First-principles data

HSE predicts that an oxygen divacancy (V_{O}–V_{O}) in polar orthorhombic hafnium dioxide [No. 29] (charge -1, spin 1/2, on the O site with 4 Hf at a mean 2.18 Å and the O site with 4 Hf at a mean 2.18 Å, about C1 symmetry) (remark: this charge is never the stable one; the electron may be partly the host's own) has a net unpaired spin on all hafnium atoms combined of 0.72 electrons and a net unpaired spin on all oxygen atoms combined of 0.28 electrons.